{"compound": "tetragonal BaFeMoP2", "space_group": "#119", "method": "DFT-r2SCAN", "interband ε2 (0.5 eV)": 16, "interband ε2 (0.75 eV)": 22, "interband ε2 (1 eV)": 22, "interband ε2 (1.25 eV)": 17, "interband ε2 (1.5 eV)": 14, "interband ε2 (2 eV)": 12}
{"compound": "hexagonal ordered ZrSb0.25As0.25P0.5", "space_group": "#187", "method": "DFT-r2SCAN", "interband ε2 (3 eV)": 13, "interband ε2 (5 eV)": 9.1}
{"compound": "tetragonal Ag2ScY", "space_group": "#123", "method": "DFT-r2SCAN", "interband ε2 (0.5 eV)": 72, "interband ε2 (0.75 eV)": 45, "interband ε2 (1 eV)": 14, "interband ε2 (1.25 eV)": 8.1, "interband ε2 (1.5 eV)": 7.8, "interband ε2 (2 eV)": 6.3}
{"compound": "orthorhombic Pd5RhSn2", "space_group": "#55", "method": "DFT-r2SCAN", "interband ε2 (3 eV)": 14, "interband ε2 (5 eV)": 5.6}